Formula & Case & Method & Remark & Result \\
\hline
unsaturated bond on a Ge atom bonded to three other Ge atoms, close to the interface of GeO$_2$ on Ge(110) & 0.8 Å into the Ge from interface 2, total charge 0, reaction: Ge• + H2 → Ge-H + H & r2SCAN+rVV10 & one path at one site in one model; the released atom ends up bonded, not free; not checked against measurements & initial-state energy relative to the isolated neutral dangling bond and gas-phase H$_2$ 0.21 eV; energy at the top of the minimum-energy path relative to the unreacted neutral dangling bond and isolated H$_2$ 1.47 eV; final-state energy relative to the isolated neutral dangling bond and gas-phase H$_2$ 0.61 eV \\
a Si dangling bond (backed by two Si and one O) near the interface of Al2O3/SiO2 on Si(001) & 0.5 Å into the Si from interface 1, the upper (001) face of Si against SiO2, total charge 0, reaction: Si• + H2 → Si-H + H & r2SCAN+rVV10 & one path at one site in one model; the released atom ends up bonded, not free; the same calculation in HSE06 missed its lab check & initial-state energy relative to the isolated neutral dangling bond and gas-phase H$_2$ 0.09 eV; energy at the top of the minimum-energy path relative to the unreacted neutral dangling bond and isolated H$_2$ 0.92 eV; final-state energy relative to the isolated neutral dangling bond and gas-phase H$_2$ 0.17 eV \\
Si dangling bond (backed by three O) near the interface of SiO2 on Si(001) under 1.5% biaxial compression & 3.6 Å into the amorphous SiO2 from interface 2, total charge 0, reaction: Si• + H2 → Si-H + H & HISS & one path at one site in one model; an end point may not be fully relaxed; the same calculation in HSE06 missed its lab check & initial-state energy relative to the isolated neutral dangling bond and gas-phase H$_2$ 0.01 eV; energy at the top of the minimum-energy path relative to the unreacted neutral dangling bond and isolated H$_2$ 0.49 eV; final-state energy relative to the isolated neutral dangling bond and gas-phase H$_2$ 0.23 eV; reaction energy at infinite separation of reactants and products 0.22 eV \\